First-principles data

DFT-PBEsol gives a 2-atom Sn cluster on bare wurtzite ZnO(10-10) (lowest form found, unreacted with the surface) (remark: the same calculation in r2SCAN+rVV10 missed its lab check; the program warned about an electronic state) an average binding energy per atom of the supported cluster, free-atom reference (positive = bound) of 2.99 eV.